Computed values

r²SCAN+rVV10 gives P-3m1 HfSe2(0001) on Cmm2 V2MoO8(010) a work of separation of 0.29 J/m², a shortest distance across of 3.11 Å and an interface dipole of -0.71 eV.
r²SCAN+rVV10 predicts that I-42m Ag2BaGeS4(001) on Pnma Ca2Sn(100) has a work of separation of 1.08 J/m², a shortest distance across of 2.55 Å and an interface dipole of 1.16 eV.
r²SCAN+rVV10 gives SiC(110) [F-43m] covered by Hf3Ge(110) [P4_2/n] (remark: this method failed a lab check: work of separation) a work of separation of 4.10 J/m².
r²SCAN+rVV10 predicts that V2AlC(0001) [P6_3/mmc] covered by NdSe(100) [Fm-3m] has a work of separation of 2.24 J/m², a shortest distance across of 2.60 Å and a contact potential of -2.38 eV.
r²SCAN+rVV10 gives Fm-3m K2PdCl6(100) on Fdd2 TiP2S6(110) a work of separation of 0.22 J/m², a shortest distance across of 2.24 Å and an interface dipole of -0.83 eV.
r²SCAN+rVV10 gives ZnSnP2(110) [I-42d] covered by BaTiO3(11-20) [R3m] a work of separation of 1.14 J/m², a shortest distance across of 2.09 Å and an interface dipole of -1.93 eV.
r²SCAN+rVV10 gives MnF2(100) [P4_2/mnm] covered by Ti2Se(100) [Pnnm] (remark: this method failed a lab check: work of separation) a work of separation of 1.49 J/m².
r²SCAN+rVV10 predicts that BiOF(001) [P4/nmm] covered by BeO(10-10) [P6_3mc] has a work of separation of 0.84 J/m², a shortest distance across of 1.62 Å and an interface dipole of 1.29 eV.
r²SCAN+rVV10 gives In2Si2O7(010) [C2/m] covered by MgO(100) [Fm-3m] a work of separation of 1.20 J/m², a shortest distance across of 2.09 Å and an interface dipole of -0.70 eV.
r²SCAN+rVV10 predicts that Rh(111) on Y2O3(110) (bixbyite structure) (remark: this method failed a lab check: a work of adhesion's change between two substrates) has a work of separation of 1.98 J/m², a work of adhesion (at most twice the metal's surface energy) of 1.98 J/m² and a contact angle of 105 degrees.
r²SCAN+rVV10 predicts that Pna21 ZnSiN2(010) on Fd-3m Si(110) has a work of separation of 2.55 J/m², a shortest distance across of 1.78 Å and an interface dipole of -0.52 eV.
r²SCAN+rVV10 gives CdZnTe2(100) [P-4m2] [zincblende (110)] covered by NaMgF3(001) [Pnma] a work of separation of 0.34 J/m², a shortest distance across of 1.98 Å and an interface dipole of -0.43 eV.
r²SCAN+rVV10 gives AlInAs2(112) [P-4m2] [zincblende (110)] covered by CuInO2(11-20) [R-3m] a work of separation of 1.01 J/m², a shortest distance across of 1.74 Å and an interface dipole of -0.84 eV.
r²SCAN+rVV10 predicts that BP(111)B [F-43m] covered by Ni(111) [Fm-3m] (remark: this method failed a lab check: work of separation) has a work of separation of 3.11 J/m².
r²SCAN+rVV10 gives Bi2SiO5(100) [Cmc2_1] covered by Zr2InN(0001) [P6_3/mmc] (remark: this method failed a lab check: work of separation) a work of separation of 5.38 J/m².
r²SCAN+rVV10 gives ZrB2(10-11) [P6/mmm] covered by GdSb(100) [Fm-3m] a work of separation of 1.61 J/m², a shortest distance across of 2.39 Å and a contact potential of -0.04 eV.